We ran DFT-r2SCAN on Ga<sub>2</sub>BaSe<sub>4</sub> (space group Cccm) and found that its density is 4.77 g/cm^3, its decomposition energy (negative if stable) is -38 meV atom⁻¹ and its atomisation energy per atom is 3.83 eV per atom. Experimentally, it has a density of 4.78 g/cm³ (SrAl2Se4 type, directly measured density).
When NdTl<sub>3</sub>S<sub>3</sub> (space group P2<sub>1</sub>/m) is calculated with r²SCAN+rVV10, the density is 6.77 g/cm^3 and the decomposition energy (negative if stable) is 1 meV atom⁻¹.
We ran r²SCAN+U on GaMn<sub>7</sub>Ba<sub>24</sub>O<sub>40</sub> (space group I-4m2) and found that its density is 5.85 g/cm^3 and its decomposition energy (negative if stable) is 34 meV atom⁻¹.
We ran DFT-r2SCAN on Pt<sub>13</sub>Fe<sub>3</sub> (space group Amm2) and found that its density is 18.80 g/cm^3, its decomposition energy (negative if stable) is 97 meV atom⁻¹, its atomisation energy per atom is 5.64 eV per atom and its density of states at the Fermi level is 0.78 per eV per atom.